DFT results

wurtzite aluminum nitride [P6$_{3}$mc, hexagonal], silicon-nitrogen pair ($\mathrm{Si_{Al}}$–$\mathrm{N_{i}}$), charge +1, spin 1/2, about Cs symmetry, nucleus: Al with 5 N at 1.90 to 2.17 Å, 2.17 Å from the atom with the most spin by HSE06 hybrid DFT (remark: the isotropic part lacks core polarization) → isotropic ²⁷Al hyperfine coupling a -6.28 MHz, axial ²⁷Al hyperfine coupling b (A∥ = a + 2b) 0.50 MHz
alpha-alumina, rhodium interstitial defect ($\mathrm{Rh_{i}}$), charge 0, spin 1/2, about C1 symmetry, nucleus: Al with 5 O at 1.80 to 1.98 Å, 2.42 Å from the atom with the most spin by PBEsol on HSE06 geometries (remark: the isotropic part lacks core polarization) → isotropic ²⁷Al hyperfine coupling a -17.2 MHz, axial ²⁷Al hyperfine coupling b (A∥ = a + 2b) 0.57 MHz